a ferroelectric o-phase (Pca21) ZrO2 (111) layer between two grounded Ru (0001) contacts (6 cation planes thick, hcp Ru strained to fit the film, abrupt single-domain model, polarization counted from cubic fluorite, with 1/2 O added and 1/2 H added for each outermost cation at its top interface, polarized toward the top interface) was studied in LDA on r2SCAN+rVV10 geometries (remark: not checked against measurements; includes any change in the interface's reconstruction), where its interfacial OH formation energy relative to the stoichiometric interface, with O2 and H2 at 0 K and no corrections equals -3.88 eV per OH added.

a short-circuited TiN(111)/Hf0.5Zr0.5O2(001)/TiN(111) capacitor with a polar Pca2_1 film and Ti-terminated electrodes (8 cation planes thick, ordered alloy, rock-salt TiN strained to fit the film, abrupt single-domain model, polarization counted from cubic fluorite, with 1/2 O added and 1/2 H added for each outermost cation at its top interface, polarized toward the top interface) was studied in spin-polarized r2SCAN+rVV10 on geometries relaxed without spin (remark: not checked against measurements; the reference film became distorted at an interface; includes any change in the interface's reconstruction), where its interfacial OH formation energy relative to the stoichiometric interface, with O2 and H2 at 0 K and no corrections equals -6.30 eV per OH added.

a short-circuited RuO2(100)/Hf0.5Zr0.5O2(001)/RuO2(100) capacitor with a polar Pca2_1 film and O-terminated electrodes (8 cation planes thick, ordered alloy, rutile RuO2 strained to fit the film, abrupt single-domain model, polarization counted from cubic fluorite, with 1/2 O added and 1/2 H added for each outermost cation at its top interface, polarized toward the top interface) was studied in spin-polarized r2SCAN+rVV10 on geometries relaxed without spin (remark: not checked against measurements; an energy is sensitive to spin; the reference film became distorted at an interface; includes any change in the interface's reconstruction), where its interfacial OH formation energy relative to the stoichiometric interface, with O2 and H2 at 0 K and no corrections equals -2.11 eV per OH added.